Calculated properties

## Mg at the Σ19 (331)[1-10] symmetric-tilt GB of fcc Cu, 0.9 solute atoms/nm²
RPBE results
remark: the same calculation in r2SCAN missed its lab check
minimum segregation energy over all sites, relative to the most stable bulk Cu site (negative if bound): -0.30 eV

## Bi diffusion along the coincidence interface of Cu(111) with N-terminated TiN(111), matched at 4:3 surface cells, rotated by 30°, TiN strained by -2.4% and -2.4%
RPBE results
remark: the same calculation in r2SCAN missed its lab check; an idealized interface
segregation energy, E_seg, with respect to the most stable bulk site in Cu (negative for attraction): -0.34 eV